Crystal  Symmetry  Theory  Result
CaWBO5  C2/c  r2SCAN+U shifted to the HSE06 gap  refractive index at a wavelength of 589 nm 2.23
AgClF  C2/c  r2SCAN shifted to the HSE06 gap  refractive index at a wavelength of 589 nm 2.28
Cs2AgF6  I4/mmm  r2SCAN shifted to the HSE06 gap  RI at 589 nm (polarization ⊥ c) 1.72; index of refraction for c-polarized light (589 nm) 1.81
KTlRhF6  P312  r2SCAN shifted to the HSE06 gap  refractive index at a wavelength of 589 nm 0.56
Mg2Cr2O7  C2/m  r2SCAN+U shifted to the HSE06 gap  refractive index at a wavelength of 589 nm 1.52